DFT results

formula, space group, case, functional, remark, result
Al_6 on clean Ge(100)-p(2×2) with buckled dimers, -, unreacted with the surface, PBEsol, "the same calculation in r2SCAN+rVV10 missed its lab check; may include a change of the surface itself; an atom lies within the surface; a larger cell may hold a lower, longer shape; the flat form isn't level", energy of the heaped or upright form less the flat-lying form 0.15 eV
reaction CH2* → CH* + H* on Si-terminated ZrSi2(021) (axes c < a < b), -, -, rev-vdW-DF2, not checked against measurements, reaction energy (each species adsorbed separately) -0.38 eV
NiAl, Pm-3m, P trapped at a vacancy of Ni, r²SCAN, not checked against measurements, log10 of the vacancies per host atom needed to trap half of the P (100 °C) -42.4; log10 of the vacancies per host atom needed to trap half of the P (400 °C) -23.3; log10 of the vacancies per host atom needed to trap half of the P (800 °C) -14.5
Lu3Ni2Ge3, Cmcm, "r2SCAN structure, axes a < b < c", r2SCAN + spin-orbit coupling, -, ballistic conductance per area (across the (001) plane) 0.193 ×10¹⁵ S/m²; ballistic conductance per area (across the (100) plane) 0.319 ×10¹⁵ S/m²; ballistic conductance per area (across the (010) plane) 0.256 ×10¹⁵ S/m²; ballistic conductance per area (across the (110) plane) 0.308 ×10¹⁵ S/m²; ballistic conductance per area (across the (101) plane) 0.308 ×10¹⁵ S/m²; ballistic conductance per area (across the (011) plane) 0.233 ×10¹⁵ S/m²
Ga–P oxidation by Br2(aq) in GaP modeled as the Ga(OH)2(H2O)-PH2 cluster, -, "3 further explicit waters, etchant at 1 mol/L, multistep oxidation", ωB97M-V/SMD//B3LYP-D4, "this method missed its lab check; rough, as its top isn't a saddle; the metal has fewer neighbors than in many solids, so may react far more easily than its film; the metal may hold too few waters; ωB97M-V's barriers on metals are below measured ones", "Gibbs energy barrier at 25 °C (largest rise from the reactants or any minimum reached first) 10.1 kJ/mol; log10 of the Eyring rate per bond in s⁻¹ (25 °C, 1 mol/L of etchant) 11.0"
amorphous HfO2 with 6.7 OH groups/nm², -, "C atom (bonded to 2 H and 2 C; one of 2 alike) of intact adsorbed BuOH, coverage 0.84 per nm²", r2SCAN+rVV10, "one small patch, and a learned potential made the glass", shortest bond length C-H 1.09 Å; longest bond length C-H 1.10 Å; bond length C-C 1.52 Å; height above the adsorbate-free surface's top heavy atom -0.3 Å
amorphous oxide with a metal composition of In:Ga:Zn = 1:3:6, -, "Zn atom (bonded to 4 O; 3.17 Å from the defect) at interstitial H (charge +1; as a hydroxyl; nearest metals Zn at 2.4 Å, Zn at 2.5 Å, Zn at 2.6 Å, Zn at 2.8 Å and Zn at 2.9 Å)", r²SCAN, "not checked against measurements; a learned potential made the glass; includes a lasting rearrangement of the glass; without the cell's charged background, about 0.2 eV higher per unit of positive charge; with the core hole its sign may differ", initial-state Zn 1s binding-energy shift (relative to its element's mean in the defect-free film) 0.52 eV; initial-state Zn 1s binding-energy shift (relative to the same atom without the defect) 0.03 eV
c-Si (Fd-3m) containing 1.5×10²¹ As atoms per cm³ on lattice sites (3.12 at.%), -, "periodic array of neutral dopants, at the undoped r2SCAN lattice", r²SCAN, not checked against measurements, computed change in the band gap from the dopants' lattice strain alone 0.000 eV
4H-carborundum, P6_3mc, "S-for-C substitution, 4H polytype, hexagonal (h) C site, neutral, 1e20 defects/cm³", PBEsol (partly with r2SCAN force constants) + T-matrix and Boltzmann transport, "the same calculation in r2SCAN missed its lab check; from a small supercell, whose images affect the defect strongly", lattice thermal conductivity at 300 K (perpendicular to c) 224 W/(m K); lattice thermal conductivity at 300 K (along c) 206 W/(m K)
ZrOBr⁻(g) → ZrBr(g) + O⁻(g), -, -, ωB97M-V//ωB97X-D3(BJ), "not checked against measurements; unsure, as CCSD(T) disagrees; spin-contaminated; a ground state's spin is unsure", dissociation energy at 0 K 7.89 eV
cyclo[C(CH2CH3)(O)CHCHCHCHCH](ads) on Ru(0001), -, -, rev-vdW-DF2, -, net Bader charge on the adsorbate -0.78 e; work function change on adsorption (one adsorbate per 1.02 nm²) -0.89 eV; highest harmonic wavenumber of the adsorbate 3052 cm-1
Nb, Im-3m, "free-standing 1.83 nm thick (100) film, 11 atomic layers, 300 K, current along [001]", PBEsol on rescaled r2SCAN geometries, not checked against measurements, ballistic conductance per width (Fermi level shifted by -0.2 eV) 36.8 G₀/nm; ballistic conductance per width (Fermi level shifted by -0.1 eV) 34.0 G₀/nm; ballistic conductance per width (Fermi level shifted by +0.1 eV) 25.0 G₀/nm; ballistic conductance per width (Fermi level shifted by +0.2 eV) 22.7 G₀/nm
a regular In-O bond near the interface of amorphous Al2O3 on amorphous InGaZnO4, -, "2.0 Å into the amorphous InGaZnO4 from interface 1, total charge 0, reaction: among the atoms of In-O + HF, a step that breaks In-O, In-O, In-O, In-O, Zn-O, O-Al and O-H and forms In-O, In-O, In-F, In-O, O-Al, O-Al and O-H", RPBE, one path at one site in one model; not checked against measurements, energy of the initial state relative to the neutral site alone and HF in the gas -0.12 eV; energy of the final state relative to the neutral site alone and HF in the gas -0.41 eV
amorphous In2O3, -, "In atom (neighbours O at 2.06, 2.11, 2.14 and 2.17 Å; H at 1.88 Å; nearest metal In at 3.17 Å; 1.88 Å from the defect) at an O vacancy holding two H (charge +2; as one H on metal and a hydroxyl; the missing O was bonded to 4 In; nearest metals In at 2.1 Å, In at 2.5 Å, In at 2.8 Å, In at 2.9 Å and In at 3.5 Å)", r²SCAN, "such values missed their lab check, which had only other elements; a learned potential made the glass", quadrupole coupling C_Q of ¹¹⁵In 268 MHz; field-gradient asymmetry η 0.75
InGaZnO4 in a low-density amorphous state at 5.53 g/cm³, -, "In atom (with a share of the trapped electrons; neighbours O at 2.16, 2.16, 2.20 and 2.25 Å; nearest metal Ga at 2.65 Å; 1.69 Å from the defect) at an O vacancy (charge 0; the missing O was bonded to 3 In and 1 Ga; nearest metals In at 1.7 Å, Ga at 1.8 Å, In at 2.4 Å, In at 2.6 Å and Zn at 3.3 Å)", r²SCAN, not checked against measurements; a learned potential made the glass; with the core hole its sign may differ, initial-state In 1s binding-energy shift (relative to its element's mean in the defect-free film) 0.04 eV; initial-state In 1s binding-energy shift (relative to the same atom without the defect) 0.29 eV
ionization of the monoanion [B(HO2)(OH)3]⁻ to the dianion [B(O2)(OH)3]²⁻ and H⁺ in aqueous media, -, "ligand, in any protonation state: peroxide", PBE0-D3(BJ)/SMD//B3LYP-D4 with no outer waters and a literature proton hydration energy, the same calculation in ωB97M-V/SMD missed its lab check; the method's mean absolute error on like measurements is 4.1 log units, pKa at 25 °C 25.6
restructured model of amorphous Si3N4 containing NH2 and NH, -, "one impact of a neutral 25 eV Ar atom, incident along the normal, aimed at a point 0.1 Å from the middle of the widest gap between the top atoms, on a line that passes 1.87 Å from H 2.1 Å below the top and 0.54 Å from N 3.1 Å below the top, slab at 0 K, at the moment of the greatest force on the projectile", PBEsol on r2SCAN geometries, "not checked against measurements; one trajectory, not a mean; a learned potential made the glass", potential energy (relative to the slab at rest and the projectile far away) 8.70 eV
hydrogen-covered (111) surface of silicon, -, "reaction AsH3(g) + H* → AsH2* + H2(g) (exchange with a surface group; the two bonds swap partners) at a surface Si atom, 1.15 nm² cell", r2SCAN+rVV10, -, "change in the cell's outward dipole (at the transition state, from the surface before the step) -0.01 e Å; Hirshfeld charge of the reacting Si atom (at the transition state) 0.06 e; Hirshfeld charge of the reacting As atom (at the transition state) 0.11 e; change in the cell's outward dipole (after the step, with any gaseous product gone, from the surface before the step) -0.01 e Å"
a free-standing (110) film of 8 cation layers cut from zinc blende (F-43m) ZnO, -, "indexed on a 4.5 × 4.5 × 4.5 Å cell, bare", HSE06 on r2SCAN+rVV10 geometries, not checked against measurements, surface energy (mean of both faces) 1.02 J/m²; energy relative to the bulk wurtzite (P63mc) phase 255.9 meV per cation; energy of the crystal that it was cut from relative to the bulk wurtzite (P63mc) phase 22.5 meV per cation; magnitude of the difference between its faces' vacuum levels 0.00 eV
amorphous In-Ga-Zn oxide (In:Ga:Zn = 2:1:1), -, "In atom (bonded to 5 O; to 6 O without the defect; 2.47 Å from the defect) at an O vacancy holding one H (charge +1; as H on metal; the missing O was bonded to 4 In; nearest metals In at 2.0 Å, In at 2.3 Å, In at 2.5 Å, In at 2.7 Å and In at 3.6 Å)", LAK on r2SCAN geometries, "such values missed their lab check, which had only other elements; a learned potential made the glass", quadrupole coupling C_Q of ¹¹⁵In 340 MHz
tetragonal yttrium disilicide, -, r2SCAN structure, PBEsol + Boltzmann transport with a constant mean free path, the same calculation in r2SCAN missed its lab check, ordinary weak-field Hall coefficient at 295 K (negative if electron-like) (field along a) -1.70 ×10⁻¹⁰ m³/C; ordinary weak-field Hall coefficient at 295 K (negative if electron-like) (field along c) -5.54 ×10⁻¹⁰ m³/C; ordinary weak-field Hall coefficient at 295 K (negative if electron-like) (averaged over directions) -2.98 ×10⁻¹⁰ m³/C
amorphous In-Ga-Zn oxide (In:Ga:Zn = 1:3:2), -, "Zn atom (neighbours O at 1.87, 1.96, 2.05 and 2.08 Å; nearest metal Ga at 2.79 Å; 2.65 Å from the defect) at interstitial H (charge +1; as a hydroxyl; nearest metals Ga at 2.5 Å, Zn at 2.6 Å, Zn at 2.6 Å, Zn at 2.7 Å and Zn at 2.7 Å)", r²SCAN, such values missed their lab check; a learned potential made the glass, quadrupole coupling C_Q of ⁶⁷Zn -28.8 MHz; field-gradient asymmetry η 0.22
the gas-phase dissociation GaH2(SMe)⁺ → GaH2 + SMe⁺, -, -, ωB97M-V//ωB97X-D3(BJ), not checked against measurements, dissociation energy at 0 K 3.87 eV
"substrate-free ZrO2 film with a thickness of 8 cation layers, cut parallel to the (101) plane of the polar Pca21 crystal", -, "polar axis c, at -1.5% biaxial strain, bare, faces named by its polarization as cut", PBEsol on r2SCAN+rVV10 geometries, "not checked against measurements; the film left that phase as it relaxed, and what it became depends on the search", "excess energy per surface area (mean of both faces, relative to the equally strained crystal) 1.698 J/m²; energy relative to the bulk monoclinic (P21/c) phase without strain 540.6 meV per cation; vacuum level at the polarization's positive face minus that at its negative face 0.01 eV"